Simulation summary

A neutral Mo-on-Ta antisite in Zr2Ta2MoC5 [C2/m] (30-atom cell) was studied in DFT-r2SCAN, where its density of states within about 0.4 eV of the Fermi level equals 0.267 states/eV per atom. CsBeCl₃ [C2/m] was studied in TASK, where its calculated smallest direct gap equals 9.059 eV. Within DFT-r2SCAN, Ag₂CuSn(100) surface [Pmmn] (6.9 Å film) is found to have a mean distance to the nearest neighbour of 2.827 Å, a distance between the film's outermost nuclei of 4.958 Å and a shortest distance between two atoms of 2.770 Å. V₄W₃Cr(110) surface [P4/mmm] (8.5 Å film) was studied in HISS (remark: doubtful: it includes the strain energy of another functional's geometry), where its surface energy equals 3.38 J/m2. Within PBEsol+SOC, ZrTiI₅Br [Cm] (remark: doubtful: the k-mesh, or the interpolation on it, may be too coarse) is found to have a largest spin moment on one atom of 0.669 μB. Within MACE-MPA-0 (machine-learned potential), Sr₆Si₂SO [C2/m] is found to have an energy of formation of -1.11 eV/atom. VPdAu(100) surface [I4mm] (11.0 Å film) was studied in DFT-PBEsol, where its density of states within about 0.2 eV of the Fermi level equals 1.066 states/eV per atom. Within SevenNet-l3i5 (machine-learned potential), BaPtGa₂ [R3̄m] is found to have an energy of formation of -0.73 eV/atom. As replacing Te (As_Te) in Cu₂CdSnSe₂Te₂ [Fmm2] (1 in 8) was studied in DFT-r2SCAN, where its lattice constant a equals 8.460 Å, its lattice constant b equals 8.563 Å, its lattice constant c equals 11.89 Å, its mean distance from the doped site to its 4 nearest neighbours equals 2.467 Å and its change in volume per atom equals -1.523 %. A neutral Cs vacancy in Cs2NaMnH6 [P-3m1] (30-atom cell) was studied in DFT-PBEsol, where its net spin moment of the cell equals 7 μB and its largest spin moment on one atom equals 1.950 μB. Within DFT-r2SCAN, Pb replacing Nb (Pb_Nb) (site 2 of 2) in Ta₂Nb₃VN₆ [P6̄m2] (1 in 12) is found to have a substitution energy of 7.08 eV. Within PET-OMat-S (machine-learned potential), a neutral Sb monovacancy (V_Sb) in AgSbSe₃ [C2/m] (30-atom cell, from the pure elements) is found to have a defect formation energy of 1.89 eV. NbV₂S₆ [P3̄1m] was studied in rVV10, where its energy of formation equals -1.03 eV/atom. Within HISS, Ni₅Al₃ [Cmmm] is found to have a density of states within about 0.4 eV of the Fermi level of 0.297 states/eV per atom. Within mTASK, In2AlPAs2 [P-3m1] is found to have a density of states within about 0.2 eV of the Fermi level of 0.423 states/eV per atom. The (010) surface of CoAl2Si2 [C2/m] (7.3 Å film) was studied in DFT-HSE06, where its calculated band gap equals 0.00 eV. Cs₄CuAgAs₂ [C2/m] was studied in DFT-HSE06, where its volume equals 36.7 Å³/atom. Within DFT-PBEsol, Mg₅CdSSe₅ [P31m] is found to have a hole mass (harmonic mean over directions) of 0.500 m_e, a shear modulus (Hill average) of 14.96 GPa, a Young's modulus (Hill average) of 40.82 GPa, an elastic constant C11 of 71.64 GPa, an elastic constant C12 of 42.69 GPa and an elastic constant C13 of 37.07 GPa. HfCrP(001) surface [Pnma] (11.2 Å film) was studied in DFT-r2SCAN (remark: doubtful), where its net moment equals 0.18 μB/atom. K substituting for Sr in Ba2SrTaO6 [P21/c] (1 in 4) was studied in DFT-HSE06 (remark: doubtful: it includes the strain energy of another functional's geometry), where its substitution energy equals 5.60 eV. Within DFT-PBEsol, Si substituting for Ge in Fe3Ge [Pm-3m] (25% Si) is found to have a lattice constant a of 3.583 Å, a mean distance from the doped site to its 12 nearest neighbours of 2.516 Å and a change in volume per atom of -1.211 %. Within r2SCAN+SOC, the (110) surface of BaCu4P2 [C2/m] (7.6 Å film) is found to have a density of states within about 0.2 eV of the Fermi level of 0.279 states/eV per atom. Sc3Sb2Te [C2/m] was studied in r2SCAN+SOC, where its density of states within about 0.2 eV of the Fermi level equals 0.382 states/eV per atom. Within DFT-HSE06, the (001) surface of CsI2Br [Pnma] (9.7 Å film) is found to have a surface energy of 0.06 J/m2. Within MACE-MPA-0 (machine-learned potential), YScAs(100) surface [P4/nmm] (8.1 Å film) is found to have a surface energy of 1.05 J/m2. Within DFT-r2SCAN, LaYNiCu(010) surface [Amm2] (5.6 Å film) is found to have a mean distance to the nearest neighbour of 2.731 Å, a distance between the film's outermost nuclei of 3.872 Å and a shortest distance between two atoms of 2.559 Å. Ti₂VMoC₄(112̄0) surface [R3m] (6.0 Å film) was studied in r2SCAN+SOC, where its density of states within about 0.2 eV of the Fermi level equals 0.479 states/eV per atom. Within DFT-r2SCAN, Ni10AlGaAs2 [I4/mmm] is found to have a volume of 11.9 Å³/atom. Within DFT-PBEsol, an atomically thin sheet of WReS₄ is found to have an energy of formation of -0.63 eV/atom. Within DFT (LDA), Pb replacing Tl (Pb_Tl) in Tl₂ReCl₆ [Fm3̄m] (1 in 8) (remark: not the ground state; doubtful: it includes the strain energy of another functional's geometry) is found to have a substitution energy of 0.15 eV. Within SevenNet-l3i5 (machine-learned potential), CsRbO [R3m] is found to have a shear modulus (Hill average) of 2.35 GPa, a Young's modulus (Hill average) of 6.14 GPa, an elastic constant C11 of 19.67 GPa, an elastic constant C12 of 7.59 GPa, an elastic constant C13 of 1.14 GPa and an elastic constant C33 of 4.01 GPa. double perovskite In₂MnNiO₆(010) surface (5.3 Å film) was studied in HSEsol, where its calculated band gap equals 2.45 eV.